compound	symmetry	theory	result
MnFe2B3	Pmma, no. 51	r²SCAN	mass density 6.41 g/cm3; formation energy with respect to competing phases 154 meV/atom; energy of cohesion 5.38 eV/atom; density of states at the Fermi level 0.45 per eV per atom
Zr2Ta4C5	C2/m, no. 12	r²SCAN	mass density 11.52 g/cm3; formation energy with respect to competing phases -9 meV/atom; energy of cohesion 8.24 eV/atom; density of states at the Fermi level 0.19 per eV per atom
BaSrSc8Os6Sb2	P4mm	r²SCAN	mass density 8.39 g/cm3; formation energy with respect to competing phases -2 meV/atom; energy of cohesion 5.64 eV/atom; density of states at the Fermi level 0.53 per eV per atom
Tl3VO4	Imm2, no. 44	r²SCAN	mass density 7.68 g/cm3; formation energy with respect to competing phases 7 meV/atom; energy of cohesion 4.46 eV/atom